First-principles data

We ran DFT-PBEsol on LuAgSn [P6_3mc] (on the lattice of ScAgSn) (remark: doubtful) and found that its bare c-axis plasma frequency ωp,c is 1.798 eV.
When Sc2NiGa [P4/mmm] is calculated with DFT-PBEsol (remark: doubtful: two programs disagree under PBEsol), the bare c-axis plasma frequency ωp,c is 2.888 eV and the ρλ along the c-axis is 19.94 10⁻¹⁶ Ω m².
When LaPt2Al2 [I4/mmm] is calculated with DFT (r2SCAN) (remark: doubtful), the bare c-axis plasma frequency ωp,c is 4.109 eV.
When LaSnN [P4/nmm] (on the lattice of LaSnO) is calculated with DFT (r2SCAN) (remark: doubtful), the bare c-axis plasma frequency ωp,c is 1.604 eV and the ρλ along the c-axis is 62.31 10⁻¹⁶ Ω m².
We ran DFT-PBEsol on La2Ni2SiP [P-6m2] (remark: doubtful) and found that its bare c-axis plasma frequency ωp,c is 0.789 eV.
We ran DFT (r2SCAN) on SrNiCuSi [R3m] (on the lattice of SrNiCuGa) (remark: doubtful) and found that its bare c-axis plasma frequency ωp,c is 1.338 eV and its ρλ along the c-axis is 116.2 10⁻¹⁶ Ω m².
When BaLuPd2Ga2 [P-3m1] is calculated with DFT (r2SCAN) (remark: doubtful), the bare c-axis plasma frequency ωp,c is 2.325 eV.
When NbAuAl [I4mm] is calculated with DFT-PBEsol, the bare c-axis plasma frequency ωp,c is 2.996 eV, the mean ρ0 × λ over crystal directions is 12.60 10⁻¹⁶ Ω m², the in-plane ρλ product is 10.36 10⁻¹⁶ Ω m², the ρλ along the c-axis is 22.23 10⁻¹⁶ Ω m², the energy difference ΔE with respect to the P63/mmc phase is -3.36 meV/atom and the νH is 0.334.